Computed values

ZrNbSe4 (#119), ε_[001] = -1.5%, uniaxial by PBEsol+DMFT -> largest local d moment surviving at long times in the paramagnet 0.162 μB, largest instantaneous d-shell magnetic moment 1.720 μB, mass enhancement m*/m 1.099
SrZn2GaGe (I4mm) by r2SCAN meta-GGA -> unit-cell parameter a 4.300 Å, lattice constant c 10.84 Å, D_calc 5.979 g cm⁻³, average distance from each atom to its closest neighbor 2.700 Å
ZrTiTa2Nb4Ge4 (#107) by PET-OMAD-S (machine-learned potential) -> heat of formation -0.48 eV per atom
Cd5S2Se2Te (#44) by DFT (PBEsol) (remark: doubtful) -> directionally averaged hole effective mass (harmonic mean) 0.170 mₑ
ZrTa2Hf3 (#123) by DFT (PBEsol) -> heat of formation 0.15 eV per atom
MgAgGaTe3 (#8) by HSE06 hybrid DFT -> calculated smallest direct gap 1.058 eV
Ti3TaIn2 (#123), 2.5 GPa by HSE06 hybrid DFT -> DOS within ~0.2 eV of EF 0.331 states/eV per atom
Na2MgSiTe4 (I-42m) by LDA+SOC -> directionally averaged hole effective mass (harmonic mean) 0.614 mₑ, Hill-averaged shear modulus GH 9.02 GPa, isotropic Young's modulus in the Voigt–Reuss–Hill (VRH) scheme 24.35 GPa, single-crystal elastic constant C11 32.33 GPa, single-crystal elastic constant C12 27.22 GPa
SrGeN2 (#122) by r2SCAN meta-GGA -> ΘD (elastic) 461.7 K
Ba2Zn2OSe2F2 (#139) by HSE06 hybrid DFT -> average volume per atom 19.4 A^3/atom
InSb3SeTe5 (Pm) by r²SCAN+D4+SOC -> heat of formation -0.22 eV per atom
NiAu4Cu (#123) by r2SCAN meta-GGA -> lowest zone-centre optic mode frequency (negative when imaginary) 47.77 cm^-1